Rb₄IrO₄ in No. 12, neutral missing Rb atom (4-fold site), simulation box of 36 atoms by PBEsol (remark: doubtful) -> net spin magnetic moment per cell 5.069 μ_B, largest local magnetic moment (spin contribution) 1.237 μ_B
CrPd₉Ag₂ in No. 123, Ti substitutional on Cr, 1 out of 4 by r2SCAN (remark: not the ground state; doubtful) -> net spin magnetic moment per cell 2.373 μ_B
CsLiTeCl6 in P312, neutral Cl vacancy, 27-atom cell by r2SCAN -> net spin magnetic moment per cell 1 μ_B, largest local magnetic moment (spin contribution) 0.380 μ_B
ilmenite CoMnO₃, Fe substitutional on Mn, 1 out of 8 by PBEsol+U -> net spin magnetic moment per cell 1 μ_B, largest local magnetic moment (spin contribution) 3.997 μ_B
ordered HfSSe₀.₅Te₀.₅ in No. 6, Nb substitutional on Hf (next to 2 S, 2 Se and 2 Te), 1 out of 8 by PBEsol (remark: doubtful) -> net spin magnetic moment per cell 0.289 μ_B, largest local magnetic moment (spin contribution) 0.205 μ_B
Cs₃Cl₂Br in No. 164, S substitutional on Br, 1 out of 4 by EV93 -> net spin magnetic moment per cell 1.008 μ_B, largest local magnetic moment (spin contribution) 0.514 μ_B
RbCu2VS4 in Ama2, P substituting for S (next to 2 Cu and 1 V), 1 in 16 by r2SCAN+D3(BJ) -> net spin magnetic moment per cell 1 μ_B
Y2I3 in C2/m, Zr substituting for Y (9-fold site), 1 in 12 by rVV10 -> net spin magnetic moment per cell 1 μ_B, largest local magnetic moment (spin contribution) 0.666 μ_B
Ba₃Rh₂O₇ in No. 139, neutral missing Ba atom (12-fold site), simulation box of 24 atoms by HSEsol -> net spin magnetic moment per cell 6.075 μ_B, largest local magnetic moment (spin contribution) 0.755 μ_B
ordered LiIn₀.₅Ga₀.₅S₂ in No. 82, Ge substitutional on In, 1 out of 4 by r2SCAN+D3(BJ)-ATM -> net spin magnetic moment per cell 0.997 μ_B, largest local magnetic moment (spin contribution) 0.198 μ_B
ordered GeS₁.₅Se₀.₅ in No. 8, P substitutional on S (site 2 of 3), with 8.33% phosphorus by r2SCAN+rVV10 -> net spin magnetic moment per cell 1 μ_B, largest local magnetic moment (spin contribution) 0.462 μ_B
Na3Tl2Br5 in C2/m, neutral Br vacancy (4-fold site), 30-atom cell by r2SCAN -> net spin magnetic moment per cell 1 μ_B, largest local magnetic moment (spin contribution) 0.140 μ_B
tetragonal strontium titanate, Ca substitutional on Ti, 1 out of 8 by r2SCAN+rVV10 (remark: doubtful: the moment doesn't fit the electron count, so bands are partly filled on this k-mesh) -> net spin magnetic moment per cell 1.814 μ_B, largest local magnetic moment (spin contribution) 0.164 μ_B
ZrS₃ (zirconium trisulfide), Cl substitutional on S (3-fold site) in a sheet, with 8.33% chlorine by vdW-DF2 (remark: doubtful) -> net spin magnetic moment per cell 0.200 μ_B, largest local magnetic moment (spin contribution) 0.076 μ_B
ScOF in P41212, P substituting for O, 1 in 16 by LDA -> net spin magnetic moment per cell 1 μ_B, largest local magnetic moment (spin contribution) 0.854 μ_B
Cs₂TaSI₅ in No. 107, Br substitutional on S, 1 out of 4 by r2SCAN -> net spin magnetic moment per cell 1 μ_B, largest local magnetic moment (spin contribution) 0.708 μ_B